First-principles data

Se7Y4 [P-42m, No. 111]; r²SCAN; electrons per atom (filled shells, Y 4d): 1.8; electrons per atom (filled shells, Se 4p): 4.6; band centre from the Fermi level (filled shells, Se 4p): -3.60 eV
Hf3Co2Cu [P4/mmm]; r²SCAN; net magnetic moment: 0.24 μB/atom
Rb3CeEr2S6 [C2/m]; r²SCAN+rVV10 shifted to the HSE06 gap; refractive index at long wavelengths: 2.00; electronic permittivity: 3.99; refractive index at 589 nm: 2.05; birefringence at long wavelengths: 0.073; birefringence at 589 nm: 0.084; Abbe number: 27
Cs3Mg2SnCl9 [P-3m1]; r²SCAN+rVV10; mean electron effective mass: 0.47 m_e